DFT results

With r²SCAN, we obtain for CoScTe (cobalt scandium telluride) (F4̄3m, #216) an E(PbFCl-type) − E(this structure) of 193 meV/atom.

Calculations on the Ti-Co-Bi compound TiCoBi (F4̄3m, #216) with r²SCAN yield an E(PbFCl-type) − E(this structure) of 142 meV/atom.